compound & space group & case & theory & remark & result \\
\hline
bare Si(111), with adatoms and rest atoms (2×2) & - & Cl atom (in Cl3Hf; bonded to Hf; one of 3 alike) of reacted HfCl4 (split into Cl3Hf (on Si) and Cl (on Si)), surface coverage 0.65 nm⁻² & r²SCAN ΔSCF on r²SCAN+rVV10 geometries & its lab check passed, but had no case like this; the real surface's full reconstruction is left out; other products may be lower & EB(Cl 2p3/2) (adsorbate-free surface E_vac = 0, calibrated to one experimental line) 203.37 eV \\
Cl-terminated Ge(100)-(2×1) (one Cl per dimer atom) & - & etch step (*Ge)2(*GeCl)GeCl + H2O(g) → (*Ge)2(*GeCl)Ge(OH) + HCl(g) (H2O replacing Cl), computational cell spanning 1.28 nm² in the surface plane & HSE06-D3(BJ)//r²SCAN+rVV10 with a ωB97M-V cluster correction & not checked against measurements & adsorption energy E_ads before reaction (negative = exothermic) -0.53 eV; net energy change from isolated reactants to isolated products 0.58 eV; reaction energy from separated reactants to adsorbed products 0.37 eV; desorption energy of the gas-phase product 0.22 eV \\
conversion of H2O and SiH(OH)2(SiH3) to SiH(OH)3 and SiH4 in an aqueous medium & - & 1 M undissociated species in pure water, implicit solvent only & LC-ωPBE-D3(BJ)/SMD//B3LYP-D4 & checked against only a few measurements & ΔG_rxn at 25 °C -118.0 kJ mol⁻¹ \\
electron-induced cleavage of a free WCl5(C2H4) molecule into neutral WCl5, the C2H4⁺ fragment ion and 2 outgoing electrons & - & - & B2GP-PLYP-D3(BJ)//ωB97X-D3(BJ) & not checked against measurements & thermochemical threshold Eth(0 K) 10.68 eV \\
a free-standing (-111) film of 8 cation layers cut from monoclinic (P21/c) HfO2 & - & with 4 H2O taken up on each face per 44 Å² cell & r²SCAN+rVV10 & the same calculation in HSE06 missed its lab check; some molecules are loosely bound and turn easily; sensitive to the arrangement of H; the k-mesh can miss a band edge & E_vac − E_VBM(bulk) averaged over both surfaces 5.48 eV \\
paratellurite (TeO2) & - & Nb dopant on a Te site (Nb_Te) & r2SCAN meta-GGA & - & nearest-neighbour Nb–O distance, charge state +1 1.79 Å; Nb dopant offset from the lattice site at q = +1 0.23 Å; nearest-neighbour Nb–O distance, charge state -1 1.81 Å; Nb dopant offset from the lattice site at q = -1 0.14 Å \\
the aqueous reaction HF + Si(GeH3)2(SiH3)(SiH2OH) → SiH2F(OH) + SiH(GeH3)2(SiH3) & - & undissociated molecules at 1 mol/L in pure water, no explicit solvent & ωB97M-V/C-PCM//B3LYP-D4 & checked against only a few measurements & ΔG_rxn at 25 °C -139.9 kJ mol⁻¹ \\
gas-phase reaction CoCl2(thf) → CoCl2 + THF & - & thf: tetrahydrofuran & PBE0-D3(BJ) & - & interatomic distance from cobalt to the oxygen atom of the leaving ligand in the reactant 2.006 Å; cumulative Wiberg-Mayer bond order of the leaving ligand to the remaining fragment 0.24; relaxed force constant of the bond that breaks 107 N/m; net Bader charge on the leaving group in the reactant 0.09 e; electronic bond dissociation energy without fragment relaxation 119 kJ mol⁻¹ \\
gaseous SiBr(OMe)⁺ & - & doublet, cation of: bromo(methoxo)silicon & ωB97X-D3(BJ) & - & Si partial atomic charge (Hirshfeld) 0.70 e; Br partial atomic charge (Hirshfeld) 0.19 e; methoxo ligand charge (Hirshfeld) 0.12 e; Hirshfeld spin population on the Si atom 0.66; Hirshfeld spin population on the Br atom 0.21; Hirshfeld ρ_spin(OCH₃) 0.13 \\
B19 CdAu & Pmma & r²SCAN geometry, b < a < c setting & LAK & - & Sharvin conductance per unit area through the (111) plane 0.796 ×10¹⁵ S/m² \\
reaction MoF6(g) + 2 NH3(g) → Mo(s) + N2(g) + 6 HF(g) & - & - & optB88-vdW//rev-vdW-DF2 & this method missed its lab check, putting depositions too far uphill & electronic contribution to the reaction energy 3.42 eV; ΔG at 200 °C with each gas at 1 bar 0.52 eV; ΔG at 300 °C with each gas at 1 bar -0.04 eV; ΔG at 400 °C with each gas at 1 bar -0.59 eV \\
N on O's site in amorphous In-Ga oxide (In:Ga = 3:1) & - & at an O site originally bonded to Ga at 1.89 Å, Ga at 1.98 Å, In at 2.15 Å, In at 2.45 Å & HSE06 (relaxed in HSE06) & a learned potential made the glass; not checked against measurements, and a related check on crystals missed; one site in one model & donor ionization energy (0/+1) -0.06 eV; (−1/0) level's depth below the conduction band minimum 0.74 eV; (−1/+1) level relative to the valence band maximum 1.99 eV; (0/+1) level relative to the valence band maximum 2.40 eV; acceptor ionization energy (−1/0) 1.59 eV \\
Pca2_1 ZrO2(001) ferroelectric capacitor with RuAl(110) top and bottom electrodes in short circuit & - & 8 cation layers thick, CsCl-type RuAl strained to match the film, single domain with abrupt interfaces, polarization relative to cubic fluorite, layers numbered along the polarization direction & r²SCAN+rVV10 & not checked against measurements & local density of states at the Fermi energy in cation plane 7 0.0056 per eV per cation; local density of states at the Fermi energy in cation plane 8 0.11 per eV per cation \\
the gas-phase dissociation AlH2(NiPr2)⁻ → AlH2 + NiPr2⁻ & - & - & ωB97M-V//ωB97X-D3(BJ) & not checked against measurements; the ion is at best metastable & 0 K dissociation energy 3.18 eV \\
Σ3 (112)[1-10] symmetric tilt grain boundary in rock-salt ZrN & - & - & r2SCAN meta-GGA & not checked against measurements & GB energy 2.204 J/m²; V_exc per unit area 0.45 Å \\
monoclinic ordered Sc0.125Al0.875N & Cm & P dopant on an Al site (P_Al), ordered alloy, Wyckoff position 2a, coordinated by 4 N at an average distance of 1.91 Å & DD-RSH-CAM & a charge may not be stable & ZPL for capture of a valence-band hole (initial charge state -1) 4.89 eV; relaxation energy for hole capture in charge state -1 1.57 eV; average phonon energy for hole capture in charge state -1 54 meV; lower limit on the Huang–Rhys factor for hole capture by a center of charge -1 29.3; classical activation barrier to radiationless hole capture at a centre of charge -1 1.75 eV; peak emission energy Eem for hole capture at charge -1 (if radiative) 3.32 eV \\
interstitial N at the (114)[1-10] symmetric tilt grain boundary in C11b MoSi2 & - & most stable interstitial site, one solute atom per 0.81 nm² & r2SCAN meta-GGA & not checked against measurements & energy change on segregation from an interstitial site in bulk MoSi2 (negative if energetically favourable) -2.61 eV \\
orthorhombic NiSi & Pnma & Ni_Si–V_Si defect complex & PBEsol + transition-state theory with r²SCAN vibrations & the same calculation in r2SCAN missed its lab check on diffusion in compounds; its lowest form is Ni vacancy plus 2 × Ni on Si's site & log10 Dd ∥ b (defect diffusivity in cm²/s, T = 300 °C) -10.4 \\
the gas-phase dissociation ZnCl2(C2H4) → ZnCl(C2H4) + Cl & - & - & PBE0-D3(BJ)//ωB97X-D3(BJ) & not checked against measurements & bond strength (BDE, 0 K) 4.07 eV \\
amorphous In-Ga oxide (In:Ga = 1:5) & - & Ga atom (bonded to 5 O at 1.90 to 1.95 Å), defect-free, quenched sample 1 & r²SCAN with semicore states & such values missed their lab check; a learned potential made the glass & quadrupole interaction constant C_Q of the ⁷¹Ga nucleus 14.7 MHz \\
B1 MgO & - & vacant Mg site (Va_Mg), most favourable atomic arrangement for each defect charge & HSE06 hybrid DFT & the supercell may bias an open shell's anisotropy; not checked against measurements & lowest principal value of the force dipole tensor at defect charge q = 0 (positive when it dilates the crystal) 0.3 eV; intermediate principal elastic dipole component, charge 0 (sign convention: positive = expansive) 3.5 eV; maximum eigenvalue of the elastic dipole tensor Pij for q = 0 (positive = expansive) 3.5 eV \\
β-Si3N4 & P63/m & Al on Si's site next to C on N's site, charge 0, on the N site with 3 Si at 1.73 Å, atom: C with 1 N at 1.72 Å, 2 Si at 1.86 Å and 1 Al at 1.98 Å, part of the defect & HSE06 ΔSCF on r²SCAN geometries & such values missed their lab check & C 1s core-level binding energy shift relative to substitutional C on the Si site in charge state 0 -5.73 eV \\
amorphous SiO2 surface with an OH density of 4.1 nm⁻² & - & reaction O-H* + SiMe3Cl → O-SiMe3* + HCl (SiMe3Cl = chlorotrimethylsilane), 1.45 nm² supercell, gas pressure 10 Pa & transition-state theory on HSE06-D3(BJ)//r²SCAN+rVV10 & r2SCAN+rVV10 missed its lab check on sticking probabilities; one patch of a glass that a learned potential made; the slab has a lower form & Arrhenius activation energy at 250 °C, relative to the adsorbed state 1.53 eV; log10 of the forward rate constant from the adsorbed state (s⁻¹) at 250 °C -3.4; log10 of the rate constant of the reverse reaction in s⁻¹ at 250 °C -1.2; log10 of the fraction of impinging molecules that react at 250 °C -11.3 \\
In-Ga-Zn oxide (amorphous, 3:1:1 metal atomic ratio) & - & O atom (bonded to 2 In and 2 Zn; 3.27 Å from the defect) at an O vacancy (charge +2; the missing O was bonded to 2 In, 1 Ga and 1 Zn; nearest metals Zn at 2.1 Å, In at 2.5 Å, In at 2.5 Å, Ga at 2.7 Å and In at 3.5 Å) & r2SCAN meta-GGA & not checked against measurements; a learned potential made the glass; includes a lasting rearrangement of the glass; without the cell's charged background, about 0.2 eV higher per unit of positive charge; with the core hole its sign may differ & initial-state chemical shift of the O 1s binding energy from its mean in the defect-free film -0.35 eV; initial-state contribution to the O 1s binding energy shift, referenced to the same atom with no defect present -0.34 eV \\
gas-phase silylation MoHCp(CO)3 + SiH4 → Mo(SiH3)Cp(CO)3 + H2 & - & - & transition-state theory with Eckart tunneling on PBE0-D3(BJ)//ωB97X-D3(BJ) & not checked against measurements; part of the path wasn't followed, so the barrier may be higher & common logarithm of the high-pressure limiting rate coefficient in cm³ molecule⁻¹ s⁻¹ at 100 °C -37.2; common logarithm of the high-pressure limiting rate coefficient in cm³ molecule⁻¹ s⁻¹ at 200 °C -32.0; common logarithm of the high-pressure limiting rate coefficient in cm³ molecule⁻¹ s⁻¹ at 300 °C -28.6; common logarithm of the high-pressure limiting rate coefficient in cm³ molecule⁻¹ s⁻¹ at 400 °C -26.1 \\
dangling orbital on nitrogen bridging two Si atoms close to where nitrided SiO2 meets the (110) face of silicon & - & 0.3 Å into the amorphous SiO2 from interface 2, total charge +1, reaction: N-H → bare N + H in a nearby bond & r2SCAN meta-GGA & one path at one site in one model; a carrier stays in the bands, so the reacting atoms have another charge; only H's modes are counted; not checked against measurements & forward-barrier shift from zero-point motion with hydrogen -0.173 eV; zero-point vibrational energy (ZPVE) correction to the forward barrier height, deuterium case -0.123 eV; change in reverse barrier height due to zero-point energy, H case -0.079 eV; zero-point contribution to the barrier of the back reaction with deuterium -0.056 eV; ZPE correction to the reaction energy (H) -0.094 eV; change in reaction energy due to zero-point energy, deuterated -0.067 eV \\
reaction HfF3(NH3)(g) + e⁻ → HfF3⁻(g) + NH3(g) & - & - & CCSD(T)//ωB97X-D3(BJ) & not checked against measurements & thermochemical threshold Eth(0 K) -0.44 eV \\
In2O3 in the amorphous state & - & O atom (bonded to 4 In; to 3 In without the defect; 3.33 Å from the defect) at an O vacancy (charge 0; the missing O was bonded to 3 In; nearest metals In at 1.8 Å, In at 1.8 Å, In at 2.5 Å, In at 3.4 Å and In at 3.7 Å) & r2SCAN meta-GGA & not checked against measurements; a learned potential made the glass; with the core hole its sign may differ & initial-state chemical shift of the O 1s binding energy from its mean in the defect-free film -0.15 eV; initial-state contribution to the O 1s binding energy shift, referenced to the same atom with no defect present 0.00 eV \\
HF on fluorinated α-Al2O3(0001) with 15.3 bridging F/nm² & - & coverage 0.73 × 10¹⁴ cm⁻², molecular state & HSE06-D3//r²SCAN+rVV10 & not checked against measurements & binding energy to the surface (negative if bound) -0.14 eV \\
bare Cu(111) & - & Cl atom (bonded to Hf) of intact adsorbed HfCp2Cl2, coverage 1.14 per nm² & RPBE ΔSCF on r²SCAN+rVV10 geometries & not checked against measurements; the hole is probably overscreened in this small cell; a charge-transfer final state, so the main line may lie higher & core-level Cl 2p3/2 binding-energy shift (relative to Cl bonded to Hf in gaseous HfCp2Cl2, after adding the adsorbate-free surface's work function) -0.45 eV \\
NiAl & Pm-3m & Cu on Ni's site & r2SCAN meta-GGA & not checked against measurements & E_f − E_f,min for Cu sites, Ni-rich limit bounded by zero native defect formation energy 0.79 eV; E_f − E_f,min for Cu sites, Al-rich limit bounded by zero native defect formation energy 0.00 eV; formation energy relative to the most stable Cu site, at the midpoint of the chemical potential range 0.00 eV \\
the gas-phase dissociative ionization e⁻ + RhBr(CO) → RhBr⁺ + CO + 2 e⁻ & - & - & r²SCAN-D4//ωB97X-D3(BJ) & not checked against measurements & thermochemical threshold Eth(0 K) 10.83 eV \\